DFT results

At the HSE06 level, V2K2Rb2O7 in C2/m shows a theoretical VBM–CBM gap of 5.09 eV.
In experiments on MgF2 (P42/mnm), the optical gap is 11.8 eV (single crystal, approximate one-photon absorption edge). According to r2SCAN0, fluorite-type magnesium difluoride has a theoretical VBM–CBM gap of 10.17 eV.
At the HSEsol level, BeB2S4 in I-42m shows a theoretical VBM–CBM gap of 2.50 eV.
At the r2SCAN level, LiKS2O7 in C2 shows a theoretical VBM–CBM gap of 6.33 eV.
According to HSE06, Ca2BaF6 in Immm has a theoretical VBM–CBM gap of 8.87 eV.
According to r2SCAN, CdRbP7 in P321 has a theoretical VBM–CBM gap of 2.28 eV.
At the PBE level, Hf2YbBaO6 in Pmc21 shows a theoretical VBM–CBM gap of 0.41 eV.
According to HSE06, OsNCl3 in P42nm has a theoretical VBM–CBM gap of 1.75 eV.
According to HSE06, C3H2S3 in P1 has a theoretical VBM–CBM gap of 2.41 eV.
At the r2SCAN level, IrLaBa2O6 in R-3 shows a theoretical VBM–CBM gap of 0.00 eV.
At the DD-r2SCANH with spin-orbit coupling level, GaLiB2O5 in P-1 shows a theoretical VBM–CBM gap of 8.50 eV.
At the HSE06 level, ZrBiF7 in Cmcm shows a theoretical VBM–CBM gap of 6.58 eV.
According to r2SCAN, GaCsO2 in C2/c has a theoretical VBM–CBM gap of 3.73 eV.
At the HSE06 level, Li2Mg3CuAs3 in P3m1 shows a theoretical VBM–CBM gap of 1.58 eV.
At the HSE06 level, Ni3Lu4O9 in C2/m shows a theoretical VBM–CBM gap of 3.58 eV.
According to DD-r2SCANH with spin-orbit coupling, CdBaOS in P63mc has a theoretical VBM–CBM gap of 3.81 eV.
According to HSE06+D3, aluminum oxide bromide (AlOBr) in Pmmn has a theoretical VBM–CBM gap of 5.68 eV.
When As2S3 (amorphous) is measured, the optical gap is 2.27 eV. At the HSE06 level, diarsenic trisulfide (As2S3) in C2 shows a theoretical VBM–CBM gap of 2.10 eV.
According to PBE, Ti3Na2Cl8 in R-3m has a theoretical VBM–CBM gap of 0.00 eV.
According to HSE06, Be2NCl in I-42d has a theoretical VBM–CBM gap of 4.53 eV.
At the HSE06 level, YLiRb4O4 in I222 shows a theoretical VBM–CBM gap of 4.16 eV.
According to r2SCAN, PuUO4 in P4/mmm has a theoretical VBM–CBM gap of 0.00 eV.
According to HSE06, PNH2I4 in P1 has a theoretical VBM–CBM gap of 2.37 eV.
According to PBE, hexagonal antiperovskite BiBa3N has a theoretical VBM–CBM gap of 0.83 eV.